1. Y2TiSnO7 (space group Imma): DFT-r2SCAN electrons per atom (filled shells, Sn 5p) 0.9, band centre from the valence band top (filled shells, Sn 5p) -3.84 eV, electrons per atom (filled shells, O 2p) 5.0, band centre from the valence band top (filled shells, O 2p) -2.19 eV
2. Ca2Pd4AuAs3 (space group P-4m2): DFT-r2SCAN electrons per atom (filled shells, As 4p) 3.9, band centre from the Fermi level (filled shells, As 4p) -3.77 eV